{"formula": "InAl₂BiSb₂", "sg": "I4̄m2, #119", "xc": "r²SCAN+rVV10", "bulk modulus B [GPa]": 50}
{"formula": "Zn2GaAl", "sg": "R3m", "xc": "r²SCAN+rVV10", "bulk modulus B [GPa]": 85}
{"formula": "LiB", "sg": "P6₃/mmc, #194", "xc": "DFT-r2SCAN", "bulk modulus B [GPa]": 72, "measured": "bulk modulus = 48 GPa"}
{"formula": "Sc₂Tc₃Ni", "sg": "R3̄m, #166", "xc": "DFT-r2SCAN", "bulk modulus B [GPa]": 185}
{"formula": "YHfN₂", "sg": "R3̄m, #166", "xc": "DFT-r2SCAN", "bulk modulus B [GPa]": 223}
{"formula": "HgCd₂Te₃", "sg": "Cmc2₁, #36", "xc": "r²SCAN+rVV10", "bulk modulus B [GPa]": 43}
{"formula": "CdGeTe2", "sg": "R3m", "xc": "r²SCAN+rVV10", "bulk modulus B [GPa]": 21}
{"formula": "TaNbWMo", "sg": "F4̄3m, #216", "xc": "DFT-r2SCAN", "bulk modulus B [GPa]": 241}
{"formula": "ReAlSi", "sg": "P4/nmm, #129", "xc": "DFT-r2SCAN", "bulk modulus B [GPa]": 223}
{"formula": "Cd₃Ga₂Si₂As₂P₂S₄", "sg": "Pc, #7", "xc": "DFT-r2SCAN", "bulk modulus B [GPa]": 48}
{"formula": "YMgAl", "sg": "P6₃/mmc, #194", "xc": "DFT-PBEsol", "bulk modulus B [GPa]": 60}
{"formula": "LuCu₆Ta₇O₂₂", "sg": "C2, #5", "xc": "DFT-r2SCAN", "bulk modulus B [GPa]": 205}